Computed values

When AlVO₄ (space group P3₁21) is calculated with r2SCAN+D4, the net spin moment is 0.00 μB/atom.

We ran r²SCAN on Ti5Cu4B8 (space group Immm) and found that its volume per atom is 9.7 Å3/atom.